Task: estimate the DFT (PBEsol) result for the iron cobalt boride FeCoB (space group Ima2, No. 46) (+1.5% biaxial strain in the (001) plane, other dimensions held).
Answer: nearest-neighbor distance averaged over all atoms 2.123 Å, shortest Fe–neighbor distance in the first coordination shell 2.143 Å and maximum distance from Fe to its first-shell neighbors 2.678 Å

Q: What does DFT (PBE) give for Pb2ZrNbO6 (space group Fm-3m) (+2.25% shear strain between [110] and [001])?
A: The nearest-neighbor distance averaged over all atoms is 2.189 Å, the shortest Pb–neighbor distance in the first coordination shell is 2.817 Å and the maximum distance from Pb to its first-shell neighbors is 3.021 Å.

Task: estimate the DFT (PBEsol) result for the indium aluminum nitride In₂Al₃N₅ (space group R3m, No. 160) (on the lattice of Ga2Al3N5).
Answer: nearest-neighbor distance averaged over all atoms 1.850 Å and avg. NN distance at the In site (4 neighbors) 2.022 Å

Task: estimate the DFT (PBE) result for intermetallic AgAl (space group Pmmn, No. 59) (+2.4% biaxial strain in the (010) plane, other dimensions held).
Answer: nearest-neighbor distance averaged over all atoms 2.772 Å, shortest Ag–neighbor distance in the first coordination shell 2.772 Å and maximum distance from Ag to its first-shell neighbors 3.174 Å

Task: estimate the DFT (PBE) result for intermetallic MnFe₂Pt₂Co₇ (space group Pmm2, No. 25) (+1.5% shear strain between [100] and [010]).
Answer: nearest-neighbor distance averaged over all atoms 2.509 Å, shortest Pt–neighbor distance in the first coordination shell 2.586 Å and maximum distance from Pt to its first-shell neighbors 2.773 Å

Q: What does DFT (PBE) give for CdHgTe2 (space group P3m1) (+5.4% shear strain between [11-20] and [1-100])?
A: The nearest-neighbor distance averaged over all atoms is 2.863 Å, the shortest Hg–neighbor distance in the first coordination shell is 2.864 Å and the maximum distance from Hg to its first-shell neighbors is 2.894 Å.

Task: estimate the DFT (PBEsol) result for F1 Na2 P1 (space group P3, No. 143) (+1.5% uniaxial strain along [0001], other dimensions held).
Answer: nearest-neighbor distance averaged over all atoms 2.193 Å, shortest P–neighbor distance in the first coordination shell 1.900 Å and maximum distance from P to its first-shell neighbors 2.080 Å

Q: What does DFT (PBEsol) give for Al3 As1 N1 P1 (space group P3m1, No. 156) (+2.4% uniaxial strain along [0001], other dimensions held) (remark: doubtful: the k-mesh, or the interpolation on it, may be too coarse)?
A: The nearest-neighbor distance averaged over all atoms is 2.162 Å, the shortest P–neighbor distance in the first coordination shell is 2.307 Å and the maximum distance from P to its first-shell neighbors is 2.392 Å.

Task: estimate the DFT (r2SCAN) result for a two-dimensional (2D) nanosheet of bismuth sulfide Bi₂S₃ (-2% biaxial strain in its plane).
Answer: nearest-neighbor distance averaged over all atoms 2.765 Å, thickness between the outermost atoms 6.755 Å, shortest S–neighbor distance in the first coordination shell 2.713 Å and maximum distance from S to its first-shell neighbors 2.970 Å

Task: estimate the DFT (PBEsol) result for ThCr2Si2-type LaCo₂P₂ (+3% biaxial strain in the (110) plane, other dimensions held).
Answer: nearest-neighbor distance averaged over all atoms 2.395 Å, shortest P–neighbor distance in the first coordination shell 2.211 Å and maximum distance from P to its first-shell neighbors 2.211 Å

Q: What does DFT (LDA) give for WMoN2 (space group P3m1) (+1.5% biaxial strain in the (0001) plane, other dimensions held)?
A: The nearest-neighbor distance averaged over all atoms is 2.155 Å, the shortest N–neighbor distance in the first coordination shell is 2.131 Å and the maximum distance from N to its first-shell neighbors is 2.239 Å.

Task: estimate the DFT (r2SCAN) result for Na3SbSeS3 (space group R3m) (-2.25% biaxial strain in the (0001) plane, other dimensions held).
Answer: nearest-neighbor distance averaged over all atoms 2.567 Å, shortest S–neighbor distance in the first coordination shell 2.335 Å and maximum distance from S to its first-shell neighbors 2.335 Å

Q: What does DFT (PBE) give for Mg2 O6 Si1 Zr1 (space group R3, No. 146) (on the lattice of Mg2GeSiO6)?
A: The nearest-neighbor distance averaged over all atoms is 1.855 Å and the avg. NN distance at the Zr site (6 neighbors) is 2.091 Å.

Q: What does DFT (PBEsol) give for NiAs-type ScTe (+3% biaxial strain in the (0001) plane, other dimensions held)?
A: The nearest-neighbor distance averaged over all atoms is 2.965 Å, the shortest Te–neighbor distance in the first coordination shell is 2.965 Å and the maximum distance from Te to its first-shell neighbors is 2.965 Å.

Q: What does DFT (PBEsol) give for Heusler MnNi₂Al (+3% uniaxial strain along [001], other dimensions held)?
A: The nearest-neighbor distance averaged over all atoms is 2.498 Å, the shortest Al–neighbor distance in the first coordination shell is 2.498 Å and the maximum distance from Al to its first-shell neighbors is 2.498 Å.

Task: estimate the DFT (PBEsol) result for a two-dimensional (2D) nanosheet of molybdenum selenide MoSe₂ (+2.4% uniaxial strain in its plane, at right angles to a shortest lattice vector).
Answer: nearest-neighbor distance averaged over all atoms 2.515 Å, thickness between the outermost atoms 3.306 Å, shortest Mo–neighbor distance in the first coordination shell 2.515 Å, maximum distance from Mo to its first-shell neighbors 2.534 Å and lateral strain ε_lat (in-plane) -0.469 %

Q: What does DFT (r2SCAN) give for the magnesium gallium vanadium phosphide Mg₂GaVP₄ (space group I4̄, No. 82) (+2% biaxial strain in the (100) plane, other dimensions held)?
A: The nearest-neighbor distance averaged over all atoms is 2.374 Å, the shortest Mg–neighbor distance in the first coordination shell is 2.597 Å and the maximum distance from Mg to its first-shell neighbors is 2.607 Å.

Task: estimate the DFT (r2SCAN) result for MgY2C2 (space group P-6m2) (on the lattice of MgSc2C2).
Answer: nearest-neighbor distance averaged over all atoms 2.196 Å and avg. NN distance at the Y site (5 neighbors) 2.398 Å

Q: What does DFT (PBE) give for B2 CoFe (space group Pm-3m) (+2% biaxial strain in the (001) plane, other dimensions held)?
A: The nearest-neighbor distance averaged over all atoms is 2.494 Å, the shortest Fe–neighbor distance in the first coordination shell is 2.494 Å and the maximum distance from Fe to its first-shell neighbors is 2.494 Å.

Q: What does DFT (PBEsol) give for CdMnTe2 (space group Cm) (+1.5% uniaxial strain along [010], other dimensions held)?
A: The nearest-neighbor distance averaged over all atoms is 2.709 Å, the shortest Cd–neighbor distance in the first coordination shell is 2.790 Å and the maximum distance from Cd to its first-shell neighbors is 2.813 Å.

Q: What does DFT (PBEsol) give for intermetallic LiAu₂ (space group P3̄m1, No. 164) (+3.6% biaxial strain in the (0001) plane, other dimensions held)?
A: The nearest-neighbor distance averaged over all atoms is 2.740 Å, the shortest Li–neighbor distance in the first coordination shell is 2.740 Å and the maximum distance from Li to its first-shell neighbors is 2.926 Å.

Q: What does DFT (PBEsol) give for intermetallic LaPd₂ (space group P6/mmm, No. 191) (+2% biaxial strain in the (0001) plane, other dimensions held)?
A: The nearest-neighbor distance averaged over all atoms is 2.839 Å, the shortest La–neighbor distance in the first coordination shell is 3.236 Å and the maximum distance from La to its first-shell neighbors is 3.236 Å.

Task: estimate the DFT (PBEsol) result for TaZrCN (space group R3m) (on the lattice of TaNbCN).
Answer: nearest-neighbor distance averaged over all atoms 2.186 Å and avg. NN distance at the Zr site (6 neighbors) 2.249 Å

Task: estimate the DFT (r2SCAN) result for MgFBr (space group P63/mmc) (+2.4% uniaxial strain along [1-100], other dimensions held).
Answer: nearest-neighbor distance averaged over all atoms 2.138 Å, shortest Mg–neighbor distance in the first coordination shell 1.862 Å and maximum distance from Mg to its first-shell neighbors 1.862 Å